Within r²SCAN, B11 AuTi in P4/nmm, tetragonal is found to have a net magnetization of 0.00 μB/atom.

tetragonal Al2Hf in I41/amd, tetragonal was studied in r²SCAN, where its net magnetization equals 0.00 μB/atom.

Within r²SCAN, orthorhombic Al2Ru3Ge4 in Cmcm, orthorhombic is found to have a net magnetization of 0.00 μB/atom.

tetragonal BaLi2P2 in I4/mmm, tetragonal was studied in r²SCAN+rVV10, where its net magnetization equals 0.00 μB/atom.